Computed values

With MACE-MPA-0 (machine-learned potential), we obtain for a (001)-oriented surface of BaAgCrTe₃ in P2₁/m (film 9.5 angstroms in thickness) a surface energy of 0.28 J/m2. With DFT (r2SCAN), we obtain for a (101̄0)-oriented surface of Zn₆Se₅Te in P31m (film 12.1 angstroms in thickness) a surface energy of 0.36 J/m2. With MS1, we obtain for a (100)-oriented surface of CuZn₃Ga in Cmcm (film 4.3 angstroms in thickness) (remark: doubtful: it includes the strain energy of another functional's geometry) a surface energy of 0.91 J/m2. Calculations on a (010)-oriented surface of Ag₅In₂Sn₂ in P1̄ (film 10.1 angstroms in thickness) with DFT (r2SCAN) (remark: doubtful: it includes the strain energy of another functional's geometry) yield a surface energy of 0.54 J/m2. With DFT (r2SCAN), we obtain for a (101̄1)-oriented surface of BaSi₂ in P6/mmm (film 8.7 angstroms in thickness) (remark: doubtful: the reference from which the result counts may be unsound) a surface energy of 0.40 J/m2. With DFT (r2SCAN), we obtain for a (010)-oriented surface of Ni₇In₃ in C2/m (film 3.8 angstroms in thickness) a surface energy of 1.58 J/m2. With PBEsol+D3(BJ), we obtain for the (100) surface of AgIBr2 in C2/m (14.7 Å film) (remark: doubtful: it includes the strain energy of another functional's geometry) a surface energy of 0.27 J/m2. With MS-B86bl, we obtain for the (010) surface of LaYPt2 in Amm2 (11.5 Å film) (remark: doubtful: it includes the strain energy of another functional's geometry) a surface energy of 1.17 J/m2. Calculations on the (0001) surface of Ta3W in R-3m (3.8 Å film) with PET-MAD-S 1.6 (machine-learned potential) yield a surface energy of 3.03 J/m2. Calculations on the (110) surface of IrCu8 in I4/mmm (10.8 Å film) with hybrid DFT (HSE06) (remark: doubtful: it includes the strain energy of another functional's geometry) yield a surface energy of 1.33 J/m2. With DFT-LDA, we obtain for a (001)-oriented surface of Sn₂HgBi₂ in P1̄ (film 11.5 angstroms in thickness) a surface energy of 0.57 J/m2. With hybrid DFT (HSE06), we obtain for the (010) surface of SrAgBiSe3 in P21/m (8.4 Å film) a surface energy of 0.40 J/m2.